First-principles data

## rhombohedral Sc-Cr-Fe compound Sc3CrFe8 (R3m)
r²SCAN results
electrons per atom (filled shells, Sc 3d): 2.0
band centre from the Fermi level (filled shells, Sc 3d): -1.84 eV
electrons per atom (filled shells, Cr 3d): 4.8
band centre from the Fermi level (filled shells, Cr 3d): -2.61 eV
electrons per atom (filled shells, Fe 3d): 6.8
band centre from the Fermi level (filled shells, Fe 3d): -2.39 eV

## tetragonal Zr-Pd-Zn compound Zr2Pd3Zn (P4mm)
r²SCAN results
wavelength (dip in reflectance): 460 nm
reflectance (dip in reflectance): 42 %

## trigonal lithium thallium hafnium chloride LiTlHfCl6 (P-31c)
r2SCAN+rVV10 results
nearest neighbours (Hf–Cl): 2.46 Å
nearest neighbours (Li–Cl): 2.54 Å
nearest neighbours (Tl–Cl): 3.14 Å

## FeN2Se2 (C2/m)
r2SCAN+rVV10 results
volume: 19.8 Å³/atom

## rhombohedral strontium iridium oxide Sr3IrO6 (R-3)
r²SCAN results
mean Bader charge (Sr): 1.61 e
mean Bader charge (Ir): 2.28 e
mean Bader charge (O): -1.19 e

## monoclinic URb3I2Br6 (C2/m)
r2SCAN+U results
volume: 44.4 Å³/atom

## rhombohedral cesium rubidium aluminum bromide CsRbAl2Br8 (R-3)
r2SCAN+rVV10 results
electron effective mass: 0.39 m_e

## rhombohedral Mn-Co-Ni-Ga compound MnCo2NiGa4 (R-3m)
r²SCAN results
formation energy: -0.19 eV/atom

## cubic Lu-Tl compound LuTl3 (Pm-3m)
r²SCAN results
electrons per atom (filled shells, Tl 6p): 1.8
band centre from the Fermi level (filled shells, Tl 6p): -3.10 eV

## tetragonal Zr-In-Bi compound Zr2InBi2 (P4/mbm)
r2SCAN+rVV10 results
band centre from the Fermi level (filled shells, Bi 6s): -11.27 eV
electrons per atom (filled shells, Bi 6p): 3.4
band centre from the Fermi level (filled shells, Bi 6p): -2.95 eV

## cubic Ni-Pd-Cu-Ga compound NiPdCuGa (F-43m)
r²SCAN results
electrons per atom (filled shells, Ni 3d): 8.9
band centre from the Fermi level (filled shells, Ni 3d): -1.67 eV
electrons per atom (filled shells, Pd 4d): 9.3
band centre from the Fermi level (filled shells, Pd 4d): -3.82 eV
electrons per atom (filled shells, Cu 3d): 9.7
band centre from the Fermi level (filled shells, Cu 3d): -2.85 eV

## tetragonal strontium palladium silicide SrPd4Si4 (P42/nmc)
r²SCAN results
colour CIELAB (L*): 79
colour CIELAB (a*): -2
colour CIELAB (b*): 4
colour CIELAB (C*): 5

## triclinic Mn-Ni-Zn compound MnNi4Zn7 (P-1)
r²SCAN results
formation energy: -0.13 eV/atom

## hexagonal tin tantalum niobium sulfide Sn2TaNbS4 (P-6m2)
r²SCAN results
states at the Fermi level per eV per atom of its element (Sn 5s): 0.099
states at the Fermi level per eV per atom of its element (Sn 5p): 0.26
states at the Fermi level per eV per atom of its element (Ta 5d): 0.49
states at the Fermi level per eV per atom of its element (Nb 4d): 0.52
states at the Fermi level per eV per atom of its element (S 3p): 0.078

## hexagonal AuCuPdMg3Y3 (P-6)
r²SCAN results
formation energy: -0.55 eV/atom

## rhombohedral cesium rubidium aluminum fluoride CsRbAl2F8 (R-3)
r2SCAN shifted to the HSE06 gap results
refractive index at 589 nm (across c): 1.36
refractive index at 589 nm (along c): 1.35